Calculated properties

r²SCAN gives Ir₂Os₂MgY₃ [P4/mmm, tetragonal] a bulk elastic modulus of 135 GPa.